Simulation summary

MS0 gives Pb2Ca2Te3S [I4/mmm, No. 139] (remark: doubtful: the cell and its end members may not have kept one structure) an energy of mixing from CaPbTe2 and CaPbS2 in the P4/mmm structure of 41.90 meV/atom.